crystal & symmetry & system & method & remark & electron affinity [eV] & measured \\
\hline
Ge₅SiAsP₅ & Cm & two-dimensional (2D) nanosheet, 3L & DFT-LDA & doubtful & 4.4 & - \\
(001) baddeleyite-type hafnium oxide surface & - & 10.3-Å-thick slab & DFT-LDA & - & 3.8 & HfO2 (phase not stated): electron affinity = 2.7 eV \\
2H-SiC & P63mc & (10-10) surface, 8.0 Å film, hydrogen-capped & r2SCAN meta-GGA & - & 1.8 & - \\
(112̄0) ordered AlP₀.₅As₀.₂₅Sb₀.₂₅ surface & R3m & 8.1-Å-thick slab & DFT (PBE) & - & 4.2 & - \\
Cs2SnCl6 & Fm-3m & (111) surface, 5.8 Å film & DFT (PBEsol) & - & 4.2 & - \\
(110) ordered RbCl₀.₅Br₀.₅ surface & P4/mmm & 11.6-Å-thick slab & r2SCAN meta-GGA & - & 1.0 & - \\
C & Fd-3m & (111) surface, 12.3 Å film, hydrogen-capped & DFT (PBEsol) & - & 0.8 & - \\
(110) ordered Ge₀.₅Si₀.₅O₂ surface & C222₁ & 15.2-Å-thick slab & DFT (PBE) & - & 4.1 & - \\
Hg2ZnTeS2 & Imm2 & (100) surface, 4.3 Å film & HSE06 hybrid DFT & - & 3.5 & - \\
(001) HfVO₄ surface & P2₁ & 5.0-Å-thick slab & HSE06 hybrid DFT & - & 2.5 & - \\
BiSb₃Te₆ & Cm & two-dimensional (2D) nanosheet, 2L & r2SCAN meta-GGA & - & 4.2 & - \\
(112̄0) NaBiSSe surface & R3m & 4.1-Å-thick slab & AM05 & - & 2.5 & - \\
BiSbS3 & Cm & sheet, 2 layers & PBEsol+D3(BJ) & - & 5.1 & - \\
(001) rutile germanium dioxide surface & - & 10.2-Å-thick slab & r2SCAN meta-GGA & - & 5.9 & - \\
BiPTa2O4S4 & Cm & sheet, 2 layers & HSE06 hybrid DFT & doubtful & 3.7 & - \\
2H-tungsten ditelluride & - & two-dimensional (2D) nanosheet, 4L & rev-vdW-DF2 & - & 4.0 & - \\
CdI2-type MgI2 & P-3m1 & sheet, 3 layers & LDA+SOC & - & 3.1 & - \\
AlCl3 & C2/m & sheet, 2 layers & PBE+D3(BJ) & - & 2.5 & - \\
TiSnO4 & Cmmm & (010) surface, 10.1 Å film & DFT-LDA & - & 5.9 & - \\
(001) KO₄Cl surface & Pnma & 3.7-Å-thick slab & PBE+D3 & - & 1.8 & - \\
(010) ordered Mg₀.₄Zn₀.₆Te surface & R3m & 6.6-Å-thick slab & r2SCAN+D4 & - & 3.3 & - \\
BiSbSe2Te & - & S substituting for Se (next to 1 Bi and 2 Sb) in a sheet, 1 in 8 & HSE06@PBE & doubtful & 4.4 & - \\
(100) gallium phosphate surface & I4̄ & 7.4-Å-thick slab & DFT (PBE) & - & 5.3 & - \\
BiIr2NbS8 & Pmn21 & sheet, 1 layer & PBE+D3(BJ) & doubtful & 5.6 & - \\